{"compound": "Al3DyCl12", "space_group": "P3_112", "method": "r²SCAN", "remark": "signs depend on the cell's orientation", "nonlinear optical coefficient d22 [pm/V]": -0.16}
{"compound": "Hg3Cs2Ge2S8", "space_group": "P-1", "method": "r2SCAN and r2SCAN+rVV10", "ε(0)": 11.0}
{"compound": "CaMg2SbAs", "space_group": "P3m1", "system": "at 600 K", "method": "r2SCAN+rVV10", "a-axis lattice thermal conductivity of a single 100 nm grain [W m⁻¹ K⁻¹]": 1.8, "intragranular κ_lat along the b axis (grain size 100 nm) [W m⁻¹ K⁻¹]": 1.8, "lattice contribution to the thermal conductivity along c within one grain of size 100 nm [W m⁻¹ K⁻¹]": 1.4}
{"compound": "MgCaSi2P4", "space_group": "I-4", "method": "r²SCAN", "remark": "signs depend on the cell's orientation", "nonlinear optical coefficient d14 [pm/V]": 20.1, "nonlinear optical coefficient d31 [pm/V]": -8.37}
{"compound": "LiH3As2O7", "space_group": "C2/m", "method": "r²SCAN", "largest ω_LO among the polar modes [cm-1]": 3580}
{"compound": "Hg4TeSe2S", "space_group": "I-42m", "system": "p-type conduction", "method": "r2SCAN+SOC", "remark": "The undoped crystal's own electrons and holes change the coefficient by 10 μV/K or more up to 10¹⁹ per cm³ at 300 K, up to 10²⁰ at 600 K and up to 10²⁰ at 900 K, and the second set's often at heavier doping and lower temperature too. Those values, of which some even have their sign reversed, hang on the gap, and on giving electrons and holes the same relaxation time. r2SCAN usually makes a gap too narrow. HSE06 gives these bands a gap of 0.03 eV", "S (900 K, doping 1e+18 cm⁻³) [uV/K]": -42, "S (900 K, doping 1e+19 cm⁻³) [uV/K]": -16, "S (900 K, doping 1e+20 cm⁻³) [uV/K]": 166, "S (900 K, doping 1e+21 cm⁻³) [uV/K]": 120}
{"compound": "V4YLa3O16", "space_group": "C222", "method": "r²SCAN", "maximum longitudinal piezoelectric coefficient e_33* [C m⁻²]": 0.01, "maximum longitudinal piezoelectric strain constant [pC/N]": 0.3, "maximum shear piezoelectric charge constant [pC/N]": 1.1, "absolute value of the hydrostatic piezoelectric modulus d_h [pC/N]": 0.0, "maximum longitudinal g coefficient [mV m/N]": 2.6, "maximum thickness-mode electromechanical coupling coefficient k_t² [%]": 0.0}
{"compound": "HgPd5As", "space_group": "P4/mmm", "method": "r²SCAN", "median phonon energy weighted by contribution to the resistivity at 77 K [meV]": 11}
{"compound": "Ba3FeS5", "space_group": "Pnma", "system": "at 300 K", "method": "r2SCAN+rVV10", "cubic-to-harmonic force ratio in percent at classical thermal displacements": 22, "4ph percentage of the scattering rate of heat-carrying modes": 8, "percentage of lattice thermal conductivity from wave-like tunnelling": 32}
{"compound": "YF3", "space_group": "Cmcm", "system": "p-type conduction", "method": "r2SCAN+SOC", "peak thermoelectric power factor per relaxation time at 300 K [×10¹⁰ W/(m K² s)]": 22, "peak thermoelectric power factor per relaxation time at 600 K [×10¹⁰ W/(m K² s)]": 26, "peak thermoelectric power factor per relaxation time at 900 K [×10¹⁰ W/(m K² s)]": 26}
{"compound": "Co-1212 (CoCu2YSr2O7)", "method": "r2SCAN+U and HSE06", "remark": "signs depend on the cell's orientation", "piezo coefficient d15 [pC/N]": 4.1, "piezo coefficient d24 [pC/N]": 1.1, "piezo coefficient d31 [pC/N]": 2.3, "piezo coefficient d32 [pC/N]": 0.0, "piezo coefficient d33 [pC/N]": -2.4}
{"compound": "GaZn2AgS4", "space_group": "I-42m", "system": "electrons in the conduction band", "method": "HSE06+SOC", "S (300 K, doping 1e+18 cm⁻³) [uV/K]": -288, "S (300 K, doping 1e+19 cm⁻³) [uV/K]": -116, "S (300 K, doping 1e+20 cm⁻³) [uV/K]": -30}